Crystal; Symmetry; System; Theory; Remark; Surface formation energy [J m⁻²]
BaCN2; R-3c; (41-50) surface; DFT-r2SCAN; -; 0.25
Cd5TeSe4; P3m1; (10-10) surface; DFT-r2SCAN; -; 0.29
MgZnTi2O6; R3; (01-15) surface plane; DFT-r2SCAN; -; 1.23
K2TeI6; P21/c; (10-3) surface; r2SCAN+rVV10; -; 0.20
Ca2BN2Cl; Pnma; (100) surface plane; DFT-r2SCAN; -; 0.39
BaLaZnRuO6; P1; (10-1) surface plane; DFT-r2SCAN; may be polar; 1.07
RbSrCl3; R-3; (10-14) surface plane; r2SCAN+rVV10; -; 0.25
calcite-type GaBO3; -; (01-18) surface plane; DFT-r2SCAN; -; 1.15
Sc4SbTe3; I4/mmm; (001) surface plane; r2SCAN+rVV10; -; 0.56
Bi2CoFeO6; P4mm; (201) surface plane; DFT-r2SCAN; -; 0.89
CuMg2V2O8; P2_1/c; (101) surface plane; r2SCAN+rVV10; -; 1.08
Lu2Mo4O15; P21/c; (011) surface; DFT-r2SCAN; -; 0.54
HfMoSi; Pnma; (112) surface plane; DFT-r2SCAN; -; 2.45
Zr4Co2In5; P2/m; (100) surface plane; DFT-r2SCAN; -; 1.18
CaLa2S4; I-42d; (112) surface plane; DFT-r2SCAN; -; 0.70
Bi10Se3; R-3m; (0001) surface; r2SCAN+rVV10; -; 0.26
TiB; Pnma; (211) surface; DFT-r2SCAN; -; 3.01
BaTe2; I4/mcm; (213) surface plane; DFT-r2SCAN; -; 0.45
C4N4Te; P2_12_12_1; (100) surface plane; r2SCAN+rVV10; -; 0.22
NiSiO3; C2/c; (100) surface; r2SCAN+U; -; 1.30
LiPtAl2; Fm-3m; (221) surface plane; DFT-PBEsol; -; 1.38
Co5Ir3; C2/c; (110) surface plane; DFT-r2SCAN; -; 2.57
Ba4Ta2O9; P6_3/m; (10-11) surface plane; DFT-r2SCAN; perhaps lowered by a distortion; 0.88
BeGeN2; Pna2_1; (100) surface plane; r2SCAN+rVV10; -; 2.42
SrMn2F6; Pnma; (201) surface plane; r2SCAN+U; -; 0.55
Ti3VGa2N2; P3m1; (10-10) surface plane; DFT-r2SCAN; -; 1.71
Hf2Zn3; Cmcm; (170) surface plane; DFT-r2SCAN; -; 1.70
SiSe; Fm-3m; (210) surface plane; r2SCAN+rVV10; perhaps lowered by a distortion; 0.37
LiBaN; P4_2/mmc; (101) surface plane; DFT-r2SCAN; perhaps lowered by a distortion; 0.52
Hf5AgBi3; P6_3/mcm; (11-20) surface plane; DFT-r2SCAN; perhaps lowered by a distortion; 1.10
LiCa4B3N6; Im-3m; (110) surface; DFT-r2SCAN; may be polar; 1.59
Pd7Zn; Fm-3m; (331) surface plane; DFT-r2SCAN; -; 1.71